Computed values

cotunnite HfO2, Re-on-Hf substitution, site fraction 1/8 by DFT-HSE06 → lattice constant a 5.638 Å, b-axis lattice constant 3.307 Å, c-axis lattice parameter 6.435 Å, average bond length at the dopant site (9 nearest neighbors) 2.343 Å, change in average atomic volume 1.015 %
Hf5Co2Au (space group #140), Cu-on-Au substitution, site fraction 1/4 by MACE-MPA-0 (machine-learned potential) → substitution energy E_sub 1.1 eV
CaCu4In8 (space group #12), neutral Ca antisite on the In site (10-fold site), 26-atom host supercell by DFT-PBEsol → N(E) within ~0.4 eV of EF 0.332 states/eV per atom
Mn2CrGeN (space group #140) by MACE-MPA-0 (machine-learned potential) (remark: doubtful) → elastic constant C44 55.03 GPa, ν_VRH 0.265, longitudinal wave speed cL in a polycrystal 5.420 km s⁻¹, transverse acoustic velocity vT in polycrystalline form 3.066 km s⁻¹, ΘD (elastic) 455.9 K
TiSnS4 (space group P3m1), neutral Sn vacancy (site 1 of 2), 36-atom cell by rev-vdW-DF2 (remark: doubtful: the moment doesn't fit the electron count, so bands are partly filled on this k-mesh) → M_tot per cell 0.750 μB, largest single-site spin moment (m_max) 0.090 μB
ordered In0.25Al0.75P0.25As0.75 (space group #25), Ga-on-Al substitution (site 3 of 3), site fraction 1/12 by DFT-HSE06 → computed widest DOS gap near the Fermi level EF 1.923 eV, computed HOMO-LUMO energy gap ΔEHL 1.923 eV
La3GeN (space group P4/mbm), (100) surface, 10.5 Å film by DFT-r2SCAN → computed band gap 0.0 eV
WMoC (space group #164), neutral Mo antisite on the W site, 24-atom host supercell by DFT-r2SCAN → N(E) within ~0.4 eV of EF 0.476 states/eV per atom
Hf3Zr2TiN6 (space group #164), C-on-N substitution (site 2 of 3), site fraction 1/24 by r2SCAN+D3(BJ) (remark: doubtful: it includes the strain energy of another functional's geometry) → substitution energy E_sub 1.5 eV
V9Ir (100) (space group #12), 12.0 Å thick by r2SCAN+SOC → surface energy per unit area 3.4 J/m2
ordered Hf0.5Zr0.5SeTe (space group #6), neutral Se antisite on the Te site (site 1 of 4), pure-element reservoirs, 24-atom supercell by DFT-r2SCAN (remark: doubtful: it includes the strain energy of another functional's geometry) → E_f -0.8 eV
Au3GeSb (100) (space group #2), 8.5 Å thick by DFT-PBEsol → surface energy per unit area 0.6 J/m2